Task: estimate the optB88-vdW//r²SCAN+rVV10 result for the reaction MoF6 → MoF6* (between the inhibitors) at a full inhibitor layer of pyridine (bound by pyridine → C5H4N* + ½ H2; 4.7 per nm²), less one molecule per cell, on clean (110) surface of tungsten (1.48 nm² supercell) (remark: not checked against measurements; other bonds change too; the inhibitors move aside, over an unknown barrier).
Answer: reaction energy from the separated reactants to the adsorbed products -2.69 eV

Q: What does r²SCAN + Boltzmann transport with a constant mean free path give for CdPdLa (P-62m) (structure optimized with r2SCAN) (remark: this method missed its lab check)?
A: The low-field Hall coefficient R0 for H ∥ a at T = 295 K is -1.12 ×10⁻¹⁰ m³/C, the ordinary weak-field Hall coefficient at 295 K with the field along the c axis (negative for electron-like carriers) is -1.46 ×10⁻¹⁰ m³/C and the directionally averaged low-field Hall coefficient R0 at T = 295 K is -1.24 ×10⁻¹⁰ m³/C.

Q: What does LC-ωPBE-D3(BJ)/SMD//B3LYP-D4 give for the aqueous cleavage of the Si-Cl bond of SiCl(OH)2-Cl by water (helped by HF) (3 further explicit waters, etchant at 1 mol/L, associative path) (remark: this method missed its lab check)?
A: The Gibbs free energy barrier at 25 °C (largest rise from the reactants or any preceding minimum) is 51.4 kJ mol⁻¹ and the log10 of the Eyring rate constant per bond (s⁻¹) at 25 °C and 1 M etchant is 3.8.

Task: estimate the rev-vdW-DF2//r²SCAN+rVV10 result for ClF3 adsorbed on amorphous HfO2 with 6.7 OH per nm² (coverage 0.84 per nm², reacted: split into FCl (unbound) and 2 × F (on Hf), 2 Cl-F bonds opened) (remark: not checked against measurements; one small patch, and a learned potential made the glass; other products may be lower).
Answer: reactive adsorption energy relative to the gas-phase molecule (negative = exothermic) -2.80 eV

Q: What does PBEsol ΔSCF on r²SCAN+rVV10 geometries give for the silicon (100) surface (2×1) whose dimers each carry one hydrogen atom and one OH group, with all the groups on the same side of the row?
A: The bulk-like Si 2p3/2 binding energy at about 6 Å depth (vacuum-level reference, calibrated using one measured line) is 103.71 eV.

Task: estimate the LAK ΔSCF on r²SCAN geometries result for a Ga atom (neighbours O at 1.80, 1.88 and 1.90 Å; H at 1.58 Å; nearest metal Zn at 3.23 Å; 1.58 Å from the defect) at an O vacancy holding one H (charge -1; as H on metal; the missing O was bonded to 2 Ga and 1 Zn; nearest metals Zn at 1.6 Å, Ga at 1.8 Å, Ga at 1.9 Å, Zn at 3.2 Å and In at 3.3 Å) in amorphous-phase InGaZnO4 (remark: not checked against measurements; a learned potential made the glass; it may ionize in a larger cell; metals trap two of the electrons, and in HSE06 such forms are almost never as stable as charge +1; without the cell's charged background, about 0.2 eV higher per unit of positive charge).
Answer: XPS chemical shift ΔEb of the Ga 2p level relative to its mean in the defect-free film -0.14 eV

Q: What does HSE06 on r²SCAN geometries give for an O atom (bonded to 1 Ga and 2 Zn at 1.83 to 1.95 Å) in non-crystalline In–Ga–Zn oxide with [In]:[Ga]:[Zn] = 1:1:2 (pristine, quenched model 4) (remark: such values missed their lab check; a learned potential made the glass)?
A: The ¹⁷O quadrupole coupling constant (C_Q) is 5.19 MHz.

Task: estimate the r²SCAN+rVV10 result for a surface Ir atom (bonded to 9 Ir, and to 2 C of the adsorbate; 0.1 Å above the adsorbate-free surface's top heavy atom; one of 2 alike) beside intact adsorbed pyridine on pristine iridium (111) substrate (surface coverage 0.98 nm⁻²).
Answer: shortest Ir-Ir bond distance 2.66 Å, longest Ir–Ir bond length 2.89 Å, closest Ir–C contact distance to the adsorbate 2.18 Å and d_max(Ir–C) to the adsorbate 2.20 Å

Task: estimate the r²SCAN+rVV10 result for the etch step (*N)3SiF + H2O(g) → (*N)2SiF(OH) + *NH (H2O breaking the Si-N back bond) on a-Si3N4 with 4.3 NH2/nm² and 4.3 NH/nm² (site: Si, initial bonds: F 1.61 Å, N 1.74 Å, N 1.74 Å, N 1.75 Å, bond broken: 1.74 Å, cell area: 1.16 nm²) (remark: one patch of a glass that a learned potential made; one site of one small amorphous model; the surface is metastable, as it has a lower form).
Answer: Hirshfeld atomic charge q(Si) of the reacting atom at the TS 0.50 e, Hirshfeld atomic charge q(O) of the reacting atom at the TS -0.16 e and Hirshfeld atomic charge q(H) of the reacting atom at the TS 0.10 e

Task: estimate the r²SCAN result for an O atom (neighbours Ga at 1.92 Å (which has 4 O), Zn at 1.94 Å (4 O), Zn at 1.99 Å (4 O), Zn at 2.06 Å (4 O); 2.96 Å from the defect) at interstitial H (charge -1; as H on metal; nearest metals Zn at 1.7 Å, In at 2.0 Å, Zn at 2.4 Å, Zn at 3.1 Å and Ga at 3.3 Å) in amorphous In-Ga-Zn oxide (In:Ga:Zn = 1:1:4) (remark: such values missed their lab check; a learned potential made the glass; usually not the lowest form at this charge).
Answer: ¹⁷O quadrupole coupling constant (C_Q) 0.94 MHz and η (EFG) 0.73

Q: What does RPBE//rev-vdW-DF2 give for CH3C(O)CHCHCHC* → CH3C(O)CHCCHC* + H* on Ru(0001)?
A: The activation energy from the adsorbed reactant is 0.33 eV.

Q: What does r²SCAN+rVV10 give for Gd-doped wurtzite GaN with Gd on 16.7% of cation sites ((0001) epitaxial film, +3% biaxial strain, alloy modeled by one Ga40Gd8N48 SQS)?
A: The calculated density is 6.379 g/cm3, the effective polar phonon frequency (⊥ c) is 472 cm^-1 and the c-axis effective polar phonon wavenumber is 428 cm^-1.

Task: estimate the RPBE on rescaled r²SCAN geometries (VASP) result for Se on Ag's site at the intrinsic stacking fault on (111) in Ag (Fm-3m) (relative to its site in the bulk) (remark: not checked against measurements).
Answer: segregation energy in a hexagonally stacked layer 1.2 Å from the fault centre -0.035 eV and E_site at d = 3.6 Å from the fault center (cubic layer) -0.017 eV

Q: What does B2GP-PLYP-D3(BJ)//ωB97X-D3(BJ) give for the gas-phase dissociative ionization e⁻ + (CH2SiCl2)2 → C2H4Cl3Si2 (SMILES Cl[Si]1C[Si](Cl)(Cl)C1) + Cl⁺ + 2 e⁻ (parent molecule: 1,1,3,3-tetrachloro-1,3-disilacyclobutane) (remark: not checked against measurements)?
A: The thermochemical threshold at 0 K is 17.58 eV.

Q: What does r²SCAN give for tetragonal (P42/nmc) Hf0.5Zr0.5O2 with Y on 6.25% of the cation sites and compensating vacancies on 1.56% of the O sites (stress-free, one quasi-random Hf15Zr15Y2O63 cell)?
A: The shortest cell edge in the pseudocubic setting is 5.092 Å, the pseudocubic lattice parameter bpc, with apc ≤ bpc ≤ cpc is 5.100 Å and the longest pseudocubic lattice constant is 5.192 Å.

Task: estimate the ωB97M-V//ωB97X-D3(BJ) result for the reaction TaH4(g) + e⁻ → TaH3⁻(g) + H(g) (remark: not checked against measurements).
Answer: thermochemical threshold at 0 K 2.20 eV

Q: What does rev-vdW-DF2 on r²SCAN+rVV10 geometries give for one H2 molecule in vitreous SiO2 (energetically preferred site in one glass model, centered 3.12 Å from the nearest atom of the unperturbed network, closest approach H–O at 2.80 Å) (remark: not checked against measurements; a learned potential made the glass)?
A: The dissolution energy (referenced to the free gas, negative if favorable) is -0.12 eV.

Task: estimate the B2GP-PLYP-D3(BJ)//ωB97X-D3(BJ) result for the gas-phase dissociative ionization e⁻ + GeMe2(vinyl) → GeMe2 + C2H3⁺ + 2 e⁻ (remark: not checked against measurements; a structure keeps a stray imaginary mode).
Answer: thermochemical threshold at 0 K 11.08 eV

Task: estimate the r²SCAN+rVV10 result for the reaction H2(g) + Cl* → H* + HCl(g) (exchange with a surface group; the two bonds swap partners) at a surface Sn atom next to Ge on Cl-passivated Ge(001)-(2×1) (2.56 nm² surface cell).
Answer: length of the newly formed H-Sn bond in the product 1.71 Å

Q: What does a collision-limit estimate on r²SCAN-D4//PBE0-D3(BJ) give for the gas-phase reaction VO(OMe)3 → VO(OMe)2 + OMe (remark: not checked against measurements)?
A: The log10 of an upper bound on the high-pressure rate constant in s⁻¹ at 200 °C is -21.2, the log10 of an upper bound on the high-pressure rate constant in s⁻¹ at 300 °C is -14.1 and the log10 of an upper bound on the high-pressure rate constant in s⁻¹ at 400 °C is -9.1.

Q: What does harmonic transition-state theory on optB88-vdW//rev-vdW-DF2 give for the elementary step Ta(CH3O)4* + * → Ta(CH3O)3* + CH3O* on Si-terminated TaSi2(10-12) (remark: the same calculation in rev-vdW-DF2 missed its lab check on barriers; the surface itself rearranges)?
A: The log₁₀(k_−1/s⁻¹), reverse step, per site with θ = 1 for each reacting adsorbate, T = 300 °C is 5.7.

Q: What does r²SCAN+rVV10 give for a single Co adatom on S-covered Cu(111) (θ_S = 0.25 ML) (remark: this method missed its lab check on metal adatoms; the added element's arrangement is assumed)?
A: The adsorption energy relative to the free atom (negative = bound) is -4.298 eV.

Q: What does HSE06 on r²SCAN geometries give for interstitially incorporated Cu in amorphous La2Si2O7 (q = +1, mean over supercells) (remark: not checked against measurements; a learned potential made the glass; a lower path may be missing)?
A: The effective migration barrier over 10 Å, measured from the lowest site is 1.56 eV.

Q: What does scalar-relativistic MP2 give for an isolated pair of neutral Hg and Pb atoms (lowest electronic state found, head-on collision, by centre-of-mass energy) (remark: not checked against measurements)?
A: The r_min at 300 eV is 1.075 Å.